compound	space group	case	functional	remark	formation enthalpy [eV/atom]	expt.
Sc2CoIn8	P4/mmm	-	HSE06	-	-0.24	-
CuAg2Se	C2/m	-	MACE-MPA-0 (machine-learned potential)	-	-0.02	-
Zn3Al2Se6	R3	-	HSE06	-	-0.92	-
CdZrN2	I4_1/amd	-	BEEF-vdW	-	-0.62	-
SnGe2O4	Pmc2_1	-	MS2	doubtful: it includes the strain energy of another functional's geometry	-1.53	-
PbMgSe2	Pmmn	-	vdW-DF3-opt2	-	-0.80	-
BaAs3	P2_1/c	-	rMS-RPBEl	doubtful: it includes the strain energy of another functional's geometry	-0.66	-
CoNi3Cu4	Cmm2	-	optB88-vdW	doubtful: it includes the strain energy of another functional's geometry	0.07	-
ReV2S2Se4	P3m1	-	SevenNet-l3i5 (machine-learned potential)	doubtful: it includes the strain energy of another functional's geometry	-0.58	-
Ni2AgCu4	Imm2	-	PET-OMat-S (machine-learned potential)	-	0.08	-
Mg3Zn5S6Te2	P3m1	-	HSE06	-	-1.06	-
FeNb2S6	Cc	-	LDA	doubtful: it includes the strain energy of another functional's geometry	-1.02	-
Ti5WRu4	P4/mmm	-	r²SCAN+SOC	-	-0.66	-
LuMnAl	Imma	-	MACE-MPA-0 (machine-learned potential)	-	-0.29	-
cubic SrHfO3	Pm-3m	relaxed from Pmmm	PBEsol	-	-3.47	SrHfO3 (monoclinic): formation enthalpy -1827 kJ/mol
Pt2Ag3	I4/mmm	-	OFR2	-	0.00	-
NbRh2Al	Fm-3m	-	PBEsol	-	-0.63	-
TaSn2	Fddd	-	r²SCAN	-	0.01	-
TaNbCo4	P-3m1	-	PBEsol	-	-0.23	-
BaPt3Cu2	P6/mmm	-	LDA	-	-0.49	-
BaRhIrSn2	I-4m2	-	HSE06	-	-0.62	-
Co2FeB2	P4/mbm	-	OFR2	doubtful	-0.17	-
PbSnZnSe3	I4mm	-	HSE06	-	-0.47	-
V2Re7	P-3m1	-	HSE06	doubtful: it includes the strain energy of another functional's geometry	-0.14	-
PbHg3SeTe3	Pmm2	-	PBEsol+D3(BJ)	doubtful: it includes the strain energy of another functional's geometry	-0.05	-
In3Ga3PSb5	Pmm2	-	PET-MAD-S 1.6 (machine-learned potential)	doubtful: it relaxed to a cell whose proportions differ from the given one's by over 8%	0.04	-
BaSr3Au4Si4	C2/m	-	vdW-DF2	-	-0.63	-
Ba2IrCuO6	I4/m	-	vdW-DF-C09	doubtful: it includes the strain energy of another functional's geometry	-1.97	-
SrMg2Zn2	I4/mmm	-	PET-OMat-S (machine-learned potential)	-	-0.19	-
KFeAlH6	P312	-	MACE-MPA-0 (machine-learned potential)	-	-0.25	-
Rh2AgGe	Pm-3m	-	r²SCAN	-	-0.19	-
Nb3WAl2B2	P3m1	-	TPSS	-	-0.36	-